First-principles data

K3Sm(PO4)2 (P21/m); r2SCAN; elastic tensor component C44 18.2 GPa; elastic tensor component C55 32.3 GPa; elastic tensor component C66 24.4 GPa; elastic tensor component C15 2.7 GPa; elastic tensor component C25 4.5 GPa; elastic tensor component C35 3.7 GPa
Mg5Zn2In (I4/mcm); r2SCAN; elastic tensor component C11 76.9 GPa; elastic tensor component C12 31.0 GPa; elastic tensor component C13 36.6 GPa; elastic tensor component C33 59.0 GPa; elastic tensor component C44 18.6 GPa; elastic tensor component C66 18.4 GPa
CuMnIrS4 (Imma); r2SCAN; elastic tensor component C11 158 GPa; elastic tensor component C12 63.2 GPa; elastic tensor component C13 71.1 GPa; elastic tensor component C22 190 GPa; elastic tensor component C23 79.0 GPa; elastic tensor component C33 154 GPa
ScZr4Pt5Sn5 (R3m); r2SCAN; elastic tensor component C11 222 GPa; elastic tensor component C12 99.0 GPa; elastic tensor component C13 98.5 GPa; elastic tensor component C33 222 GPa; elastic tensor component C44 57.3 GPa; elastic tensor component C14 -3.8 GPa
Ni6InSb (Pmm2); r2SCAN; elastic tensor component C11 299 GPa; elastic tensor component C12 122 GPa; elastic tensor component C13 138 GPa; elastic tensor component C22 270 GPa; elastic tensor component C23 149 GPa; elastic tensor component C33 258 GPa
ZrTiAuN (Cmcm); r2SCAN; elastic tensor component C44 123 GPa; elastic tensor component C55 99.1 GPa; elastic tensor component C66 43.3 GPa
selenium monosulfide (P1); r²SCAN+rVV10; elastic tensor component C11 18.5 GPa; elastic tensor component C12 8.0 GPa; elastic tensor component C13 17.7 GPa; elastic tensor component C22 16.8 GPa; elastic tensor component C23 16.2 GPa; elastic tensor component C33 102 GPa
Ca(H2SO4)2(HSO4)2 (P-1); r²SCAN+rVV10; elastic tensor component C11 25.9 GPa; elastic tensor component C12 23.6 GPa; elastic tensor component C13 9.9 GPa; elastic tensor component C22 57.6 GPa; elastic tensor component C23 12.2 GPa; elastic tensor component C33 22.0 GPa